Computed values

HSE06 ΔSCF on r²SCAN+rVV10 geometries gives a C atom (bonded to 2 F and 2 C; C-F 1.31 to 1.42 Å, C-C 1.57 Å) of intact adsorbed octafluorocyclobutane on clean (0001) surface of β-Si3N4 (at a coverage of 0.67/nm²) (remark: its lab check passed, but had no case like this; the surface is metastable, as it has a lower form; at best metastable, as a reacted form is lower; less sure, as electrons probably drifted into a level that the hole pulls down) a C 1s core ionization energy (relative to the vacuum level of the surface with no adsorbate, calibrated using one experimental peak) of 297.11 eV.
ωB97M-V/SMD//B3LYP-D4 predicts that the aqueous cleavage of the Si-O bond of Si(OH)2F-OH by two HF (extra explicit H2O: 3, etchant: 1 mol/L, preassociated, mechanism: associative) (remark: this method missed its lab check) has a G(reactant complex) − G(separated reactants) at 25 °C of 20.1 kJ mol⁻¹, a ΔG(separated reactants → TS1) for Si-F formation with 4 H transfers at 25 °C of 44.7 kJ mol⁻¹, a ΔG(INT) vs. separated reactants (adduct, 25 °C) of 13.3 kJ mol⁻¹, a ΔG‡(TS2) with respect to the separated reactants for Si–O bond scission at 25 °C of 23.6 kJ mol⁻¹ and a Gibbs free energy change from the separated reactants to the product complex at 25 °C of -8.4 kJ mol⁻¹.